At the hybrid DFT (HSE06) level, a (100)-oriented CuAs$_{2}$O$_{6}$ surface [C2/c] (top layer half a layer of Cu, then O, from the bulk band edges) shows an EA of 4.26 eV.